compound  system  method  remark  indium-115 isotropic HFC constant [MHz]  anisotropic ¹¹⁵In hyperfine interaction constant b (A∥ = a + 2b) [MHz]
bixbyite indium sesquioxide  (Mo_In–Si_In) defect complex, charge +2, spin 1, on the In site with 6 O at a mean 2.19 Å and the In site with 6 O at a mean 2.19 Å, about C1 symmetry, nucleus: In with 6 O at 2.11 to 2.35 Å, 3.42 Å from the atom with the most spin  DD-PBE0 on HSE06 geometries  the isotropic part lacks core polarization  78.1  1.66